Simulation summary

rev-vdW-DF2 run on trigonal Mo2Se (space group P-3m1, trigonal), on the lattice of Bi2Se finished: near-Fermi-level density of states (DOS, window half-width ≈ 0.2 eV) = 1.250 states/eV per atom
DFT-LDA run on monoclinic Rh3Ni4 (space group C2/m, monoclinic) finished: near-Fermi-level density of states (DOS, window half-width ≈ 0.2 eV) = 1.867 states/eV per atom
DFT (PBEsol) run on tetragonal Sc2Pb (space group P4/nmm, tetragonal), on the lattice of Sc2Sb finished: near-Fermi-level density of states (DOS, window half-width ≈ 0.2 eV) = 0.700 states/eV per atom
PBEsol+SOC run on MoSeTe (space group P3m1), on the lattice of MnSeTe finished: near-Fermi-level density of states (DOS, window half-width ≈ 0.2 eV) = 0.632 states/eV per atom
r2SCAN meta-GGA run on HfZrCo2Zn2 (space group Amm2), +1.5% shear strain between [010] and [100] finished: near-Fermi-level density of states (DOS, window half-width ≈ 0.2 eV) = 0.519 states/eV per atom, elastic strain energy = 1.168 meV/atom, shear stress = 1.678 GPa
BLYP run on Mn2IrN (space group P-6m2) finished: near-Fermi-level density of states (DOS, window half-width ≈ 0.2 eV) = 1.065 states/eV per atom, mean magnitude of the group velocity on the Fermi surface = 2.965 10⁵ m/s
r2SCAN meta-GGA run on Zr2InN MAX phase, -0.8% biaxial strain in the (0001) plane finished: near-Fermi-level density of states (DOS, window half-width ≈ 0.2 eV) = 0.396 states/eV per atom, elastic strain energy = 1.705 meV/atom, ⟨σ_∥⟩ (tension positive) = -2.008 GPa
r2SCAN meta-GGA run on ε-ditungsten carbide, -0.8% uniaxial strain along [0001] finished: near-Fermi-level density of states (DOS, window half-width ≈ 0.2 eV) = 0.548 states/eV per atom, elastic strain energy = 0.929 meV/atom, uniaxial stress (tension positive) = -2.729 GPa
DFT (PBEsol) run on Fe5Pt4Pd (space group Pmmm), at 12 GPa finished: near-Fermi-level density of states (DOS, window half-width ≈ 0.2 eV) = 0.633 states/eV per atom, spin polarization near the Fermi level = -30.88 %, max. atomic spin moment m_s = 2.804 μB
HSE06 hybrid DFT run on cubic TiRh7 (space group Fm-3m, cubic), -2% biaxial strain in the (110) plane (remark: doubtful: the k-mesh, or the interpolation on it, may be too coarse) finished: near-Fermi-level density of states (DOS, window half-width ≈ 0.2 eV) = 0.789 states/eV per atom
HSE06 hybrid DFT run on cubic Cu7Cd (space group Fm-3m, cubic) finished: near-Fermi-level density of states (DOS, window half-width ≈ 0.2 eV) = 0.247 states/eV per atom
rSCAN run on rhombohedral K4PtP2 (space group R-3m, rhombohedral) finished: near-Fermi-level density of states (DOS, window half-width ≈ 0.2 eV) = 0.851 states/eV per atom
DFT (PBEsol) run on tetragonal Ni3Cu (space group I4/mmm, tetragonal) finished: near-Fermi-level density of states (DOS, window half-width ≈ 0.2 eV) = 1.260 states/eV per atom, spin polarization near the Fermi level = -64.75 %, max. atomic spin moment m_s = 0.521 μB
r2SCAN meta-GGA run on rhombohedral Co6Al (space group R-3, rhombohedral) finished: near-Fermi-level density of states (DOS, window half-width ≈ 0.2 eV) = 0.970 states/eV per atom, spin polarization near the Fermi level = -69.64 %, max. atomic spin moment m_s = 1.903 μB
r²SCAN+rVV10 run on monoclinic ZrWS3Se (space group Pm, monoclinic), +4.5% uniaxial strain along [001] finished: near-Fermi-level density of states (DOS, window half-width ≈ 0.2 eV) = 0.623 states/eV per atom, elastic strain energy = 17.70 meV/atom, uniaxial stress (tension positive) = 5.925 GPa
HSE06 hybrid DFT run on orthorhombic Ru2AgCu3 (space group Amm2, orthorhombic), -1.5% uniaxial strain along [001] finished: near-Fermi-level density of states (DOS, window half-width ≈ 0.2 eV) = 0.620 states/eV per atom, elastic strain energy = 1.558 meV/atom, uniaxial stress (tension positive) = -2.375 GPa
r2SCAN meta-GGA run on tetragonal Ta4CrC4 (space group I4/m, tetragonal) (remark: doubtful: a missing or small moment may come from starting with too little spin, or none) finished: near-Fermi-level density of states (DOS, window half-width ≈ 0.2 eV) = 0.323 states/eV per atom
DFT (PBEsol) run on Zr4Co2NiZn (space group R-3m) finished: near-Fermi-level density of states (DOS, window half-width ≈ 0.2 eV) = 0.988 states/eV per atom, Hill shear modulus = 23.34 GPa, VRH-averaged elastic modulus E = 66.50 GPa, elastic stiffness constant C11 = 188.8 GPa, elastic stiffness constant C12 = 135.3 GPa, elastic stiffness constant C13 = 127.8 GPa
optB88-vdW run on tetragonal V5Pd (space group P4/mmm, tetragonal) finished: near-Fermi-level density of states (DOS, window half-width ≈ 0.2 eV) = 1.158 states/eV per atom
HSE06 hybrid DFT run on tetragonal Ir2PtPd (space group P4/mmm, tetragonal) finished: near-Fermi-level density of states (DOS, window half-width ≈ 0.2 eV) = 0.842 states/eV per atom, mean magnitude of the group velocity on the Fermi surface = 4.958 10⁵ m/s, Hill shear modulus = 145.7 GPa, VRH-averaged elastic modulus E = 377.1 GPa, elastic stiffness constant C11 = 474.3 GPa, elastic stiffness constant C12 = 195.2 GPa
r2SCAN meta-GGA run on cubic NbNi7 (space group Fm-3m, cubic) finished: near-Fermi-level density of states (DOS, window half-width ≈ 0.2 eV) = 0.882 states/eV per atom, spin polarization near the Fermi level = -72.24 %, max. atomic spin moment m_s = 0.955 μB
r²SCAN+D3(BJ) run on rhombohedral Te3As4 (space group R-3m, rhombohedral), +1.2% biaxial strain in the (0001) plane (remark: doubtful: the average over energy may be far from the value at the Fermi level itself, and can even change the other way) finished: near-Fermi-level density of states (DOS, window half-width ≈ 0.2 eV) = 0.083 states/eV per atom
r2SCAN meta-GGA run on C49 hafnium digermanide finished: near-Fermi-level density of states (DOS, window half-width ≈ 0.2 eV) = 0.263 states/eV per atom
DFT-LDA run on cubic Ca2WInO6 (space group Fm-3m, cubic), at 2 GPa (remark: doubtful: the average over energy may be far from the value at the Fermi level itself, and can even change the other way) finished: near-Fermi-level density of states (DOS, window half-width ≈ 0.2 eV) = 0.704 states/eV per atom
AM05 run on Lu2GeO2 (space group I4/mmm) finished: near-Fermi-level density of states (DOS, window half-width ≈ 0.2 eV) = 0.349 states/eV per atom
DFT (PBEsol) run on monoclinic Si5Ge3C2 (space group Cm, monoclinic), at 6 GPa finished: near-Fermi-level density of states (DOS, window half-width ≈ 0.2 eV) = 0.090 states/eV per atom
SOGGA run on trigonal Zr3Se2Te4 (space group P-3m1, trigonal), -1.5% biaxial strain in the (0001) plane finished: near-Fermi-level density of states (DOS, window half-width ≈ 0.2 eV) = 0.304 states/eV per atom
DFT (PBEsol) run on rhombohedral Pt3Mn4 (space group R3, rhombohedral) (remark: not the ground state; doubtful: the cells may be in different spin or electronic states, so their differences needn't come from the stated change) finished: near-Fermi-level density of states (DOS, window half-width ≈ 0.2 eV) = 1.047 states/eV per atom, spin polarization near the Fermi level = 30.66 %, max. atomic spin moment m_s = 3.544 μB
DFT (PBEsol) run on cubic FeIrPtGa (space group F-43m, cubic) finished: near-Fermi-level density of states (DOS, window half-width ≈ 0.2 eV) = 1.060 states/eV per atom, mean magnitude of the group velocity on the Fermi surface = 2.216 10⁵ m/s, spin polarization near the Fermi level = -68.82 %, max. atomic spin moment m_s = 3.030 μB
r²SCAN+D3(BJ)+SOC run on cubic Ta5Ti3 (space group Im-3m, cubic) finished: near-Fermi-level density of states (DOS, window half-width ≈ 0.2 eV) = 1.625 states/eV per atom
r2SCAN meta-GGA run on tetragonal Co2RuNi2Al5 (space group P4mm, tetragonal), -3% uniaxial strain along [001] finished: near-Fermi-level density of states (DOS, window half-width ≈ 0.2 eV) = 0.326 states/eV per atom, spin polarization near the Fermi level = 13.28 %, max. atomic spin moment m_s = 0.656 μB
r2SCAN meta-GGA run on MoAg2Co (space group Cmcm), on the lattice of MoIr2Co finished: near-Fermi-level density of states (DOS, window half-width ≈ 0.2 eV) = 0.984 states/eV per atom